pristine W(110), reaction Si2Cl6 → Si2Cl5* + Cl* at a full inhibitor layer of butanethiol (bound by BuSH → C4H9* + S* + ½ H2; 2.7 per nm²), A = 1.48 nm² per cell | optB88-vdW//r2SCAN+rVV10 (remark: not checked against measurements) | energy change of reaction from isolated reactants to adsorbed products -0.56 eV
amorphous HfO2 on amorphous InGa3Zn2O8, In atom (bonded to 5 O at 2.04 to 2.19 Å; 3.1 Å from the defect's centre; 3.4 Å into the amorphous InGa3Zn2O8 from the interface) at C on O's site with added H (charge +4; spin moment 1 μB; 1.0 Å into the amorphous InGa3Zn2O8 from the interface) in a stack | PBEsol ΔSCF on HSE06 geometries (remark: atoms' shifts narrowly missed their lab check; one small model of the interface; includes a wider rearrangement of the stack; atoms move off their sites; a lower structure may be missing) | In 3d initial-state shift with respect to the average binding energy in the interior of the amorphous InGa3Zn2O8 without the defect 0.54 eV | final-state shift ΔE_FS(In 3d) vs. the mean line inside a-InGa3Zn2O8 without the defect -0.11 eV
amorphous InGaZnO4 of low density (5.24 g/cm³) | r²SCAN (remark: a learned potential made the glass; not checked against measurements) | mean effective mass of electrons 0.273 mₑ
amorphous Ta2O5 with 4.7 OH per nm², (benzene)(1,3-cyclohexadiene)ruthenium adsorbed, 1.27 nm² cell | r2SCAN+rVV10 (remark: one patch of a glass that a learned potential made; the slab has a lower form) | shortest distance from the molecule's Ru to the surface's H 2.64 Å | maximum Ru-C bond elongation upon adsorption 3 % | adsorbate net charge from Bader analysis 0.08 e
gaseous AlH2(SiMe3), name: dihydrido(trimethylsilyl)aluminium | PBE0-D3(BJ)//ωB97X-D3(BJ) (remark: not checked against measurements) | ionization energy without geometry relaxation 8.60 eV | AIE 7.76 eV | vertical first electron affinity 0.50 eV | adiabatic electron affinity 0.73 eV | anion vertical detachment energy 1.27 eV
TiO2 in the rutile structure, film orientation: (101), biaxial strain: 0%, SG: P42/mnm | r2SCAN+rVV10 (remark: not checked against measurements) | ⟨Ti–X⟩ bond length 1.954 Å | min. Ti bond length 1.945 Å | Ti effective coordination number 6 | largest Ti displacement magnitude u_max from ideal positions 0.00 Å | largest O displacement magnitude u_max from ideal positions 0.00 Å
gas-phase dissociative electron attachment e⁻ + n-C4F9 → n-C3F7 + CF2⁻, parent molecule: nonafluorobutyl radical | B2GP-PLYP-D3(BJ)//ωB97X-D3(BJ) (remark: not checked against measurements) | thermodynamic threshold energy at 0 K 1.97 eV
clean NiAl(110) slab, C atom (bonded to 3 H and Al, and to Al of the surface) of intact adsorbed AlMe3, at a coverage of 1.08/nm² | PBEsol ΔSCF on r2SCAN+rVV10 geometries (remark: not checked against measurements) | C 1s core-level shift with respect to C bound to 3 H and Al in gaseous TMA, after addition of the adsorbate-free surface work function -1.25 eV
Cl-capped Si(111) with Cl bonded 1:1 to the top-layer Si atoms, surface Si atom (bonded to Cl and 3 Si; 2.1 Å below the surface's top heavy atom; one of 9 alike) | PBEsol ΔSCF on r2SCAN+rVV10 geometries | Si 2p3/2 CEBE (vs. vacuum, calibrated to one measured line) 105.85 eV | Si 2p3/2 core-level shift with respect to the substrate line 0.71 eV
near-interface oxygen vacancy in a-HfO2/a-InGaZnO4, 6.3 Å into the amorphous InGaZnO4 from interface 1, total charge +2, reaction: H in the O vacancy + H on a nearby anion → the vacancy + H2 | HSE (remark: one path at one site in one model; the end was held apart, and is no minimum; the H2 is bound to the site; not checked against measurements) | ΔE = E_final − E_initial 1.62 eV
tantalum at the Σ9 (221)[1-10] symmetric tilt grain boundary in fcc copper, 0.77 nm² per solute atom | GGA-PBEsol (remark: only its sign in r2SCAN was checked against measurements) | Rice-Wang change in cleavage work per impurity atom (negative when embrittling), impurity at its minimum-energy site on either cleaved surface 0.01 eV
aminated monoclinic HfO2(001) with 3.8 nm⁻² of bridging NH2 and 3.8 nm⁻² of bridging OH, etch step *Hf + *OH + HCl(g) → *Hf-Cl + H2O(g) (HCl turning OH into H2O), surface area of 1.06 nm² per cell | r2SCAN+rVV10 (remark: the surface is metastable, as it has a lower form) | ΔE_ZPE for the barrier measured from the adsorbed state -0.05 eV | zero-point energy correction to the transition-state energy, relative to the separated reactants 0.00 eV | ZPE correction to the adsorption energy before reaction 0.05 eV
gaseous BF2I, name: difluoroiodoborane | ωB97M-V without VV10//ωB97X-D3(BJ) (remark: not checked against measurements) | static electronic polarizability (α_xx + α_yy + α_zz)/3 7.13 Å^3
amorphous indium gallium zinc oxide with an atomic ratio of In:Ga:Zn = 2:2:1, Ga atom (neighbours O at 1.84, 1.85, 1.86 and 1.89 Å; nearest metal Ga at 2.97 Å; 2.32 Å from the defect) at interstitial H (charge +1; as a hydroxyl; nearest metals Ga at 2.3 Å, Zn at 2.6 Å, Ga at 2.9 Å, In at 3.1 Å and Ga at 3.2 Å) | LAK on r2SCAN geometries (remark: such values missed their lab check; a learned potential made the glass; includes a lasting rearrangement of the glass) | ⁷¹Ga NMR quadrupolar coupling parameter C_Q 14.8 MHz | EFG asymmetry parameter η 0.12
SiCl2I(ads) on TiSi2(021) (C49 structure, Si termination, a < c < b) | optB88-vdW//rev-vdW-DF2 (remark: the same calculation in rev-vdW-DF2 missed its lab check; the surface itself rearranges; a bond is so stretched that an adsorbate may be little more than its pieces; some starts fell apart, so it may be short-lived) | formation energy referenced to gas-phase HCl, SiH4, HI and H2 -3.34 eV
one Ni atom on unsupported 1H-MoS2 monolayer at 4% biaxial tensile strain with a closest pair of S vacancies split between the two faces, landing site, 79 atoms in the sheet supercell | r2SCAN+rVV10 | ε_HOMO relative to E_vac on the atom's side -5.73 eV | LUMO energy relative to the vacuum level on the atom's side -5.05 eV
R3m InGaZnO4 with 2.78% of the O atoms replaced by F (1.4×10²¹ cm⁻³), crystal with Ga and Zn in separate layers, periodic array of neutral dopants, site beside 1 Ga and 3 Zn, at the undoped r2SCAN lattice, site symmetry m, no spin-orbit coupling | HSE06 on r2SCAN geometries (remark: this method missed its lab check; another form is close in energy, and other methods may prefer it) | calculated shift in band-gap energy when the undoped host is given as many electrons, balanced by a uniform positive background charge -0.130 eV | upward shift of the absorption onset energy (pristine host, same electron density, uniform neutralising background) 1.257 eV | electron optical effective mass (undoped host, same electron concentration, jellium background) 0.443 mₑ | unscreened free-carrier plasma energy of the undoped crystal with as many electrons and a uniform neutralising background 2.06 eV
ZrAu4 (space group Pnma), r2SCAN structure, axes b < a < c | HSE | average Fermi velocity 6.20 ×10⁵ m/s
aqueous-phase Si–Si bond scission in the Si(SiH3)F2-SiH3 cluster model of Si through acid hydrolysis by H3O⁺, 3 more waters included explicitly, 1 mol dm⁻³ etchant, proceeds directly with no adduct | ωB97M-V/C-PCM//B3LYP-D4 (remark: this method missed its lab check; probably too high, as the hydronium must stay beside the bond) | ΔG of the reactant complex vs. separated reactants (25 °C) 43.6 kJ/mol | Gibbs energy of the transition state relative to the separated reactants (Si-O forms, Si-Si breaks and H transfer, 25 °C) 174.9 kJ/mol | ΔG_PC relative to isolated reactants (T = 25 °C) -66.8 kJ/mol
aluminum nitride, (H_i–Mg_Al) defect complex, lowest-energy structure taken separately for each charge | r²SCAN (remark: the pair may not be bound; not checked against measurements) | Ω_rel for q = -2 with E_F at the valence-band maximum 9.2 Å^3 | relaxation volume in charge state -2 with the Fermi level at the conduction band minimum -4.3 Å^3 | dE_f/dε_∥ ((001) biaxial strain, tension positive, charge state -2, E_F = E_VBM) -361 meV/% | strain derivative of the defect formation energy for uniaxial stress along [100] (tensile strain positive), charge state -2, E_F at the VBM, minimum over defect orientations -133 meV/% | max ∂E_form/∂ε for [100] uniaxial stress, tension positive, maximum taken over orientations, charge state q = -2, ε_F = VBM -126 meV/%
β-Si3N4(0001) with NH2 and NH coverages of 6.0 and 6.0 nm⁻², cell's unreacted N-H bonds (21, held in place) around the step N-H* + HfCp(NMe2)3 → N-Hf(C5H5)(NMe2)2* + HNMe2, in-plane cell area of 1.5 nm² | PBEsol Born charges (remark: not checked against measurements; rough, from few k-points) | total IR int. of their str. modes (before step, out-of-plane E-field) 238 km/mol
TaSi2 (space group P6222), randomly placed interstitial O atoms, 3.2 per 100 lattice sites, atoms at rest, averaged over directions | LDA + Kubo-Greenwood on PBEsol geometries (remark: not checked against measurements; the interstitials may not be on their most stable site; another site could change it twofold or more) | residual resistivity ρ_0 120 μΩ cm | ρ_res/c (c = defect concentration) 38 μΩ cm per % of sites
a-SiN:H ([H] = 20 at.%, cell composition Si44N62H26), reaction Si-N + H2 → Si-H + H-N of one molecule with one Si-N bond, single 1.75 Å bond picked for low TS energy, attacked Si 4-fold coordinated by N, leaving N 3-fold coordinated by Si with its other bonds at 116° and 133° to this one | transition-state theory on r2SCAN+rVV10 (remark: not checked against measurements; the glass is a bond-switching model; other bonds change too; the attacked bond doesn't fully break; no tunnelling or back reaction) | log10 of the attempt frequency in s⁻¹ at 25 °C, including the zero-point energy factor 12.4 | log10(k/s⁻¹) at 400 °C, with the molecule already next to the bond 3.4 | lg r at 400 °C (reaction frequency r per bond in s⁻¹, gas uptake equilibrated at 1 bar) -3.1 | log10 of the attempt frequency in s⁻¹ at 400 °C, including the zero-point energy factor 12.2 | log10(k/s⁻¹) at 900 °C, with the molecule already next to the bond 6.9 | lg r at 900 °C (reaction frequency r per bond in s⁻¹, gas uptake equilibrated at 1 bar) 1.0
amorphous indium gallium zinc oxide with an atomic ratio of In:Ga:Zn = 1:1:2, O atom (bonded to 1 In, 1 Ga and 1 Zn at 1.79 to 2.13 Å), quenched, defect-free, sample ID 2 | HSE06 on r2SCAN geometries (remark: such values missed their lab check; a learned potential made the glass) | ¹⁷O quadrupolar coupling constant C_Q 5.88 MHz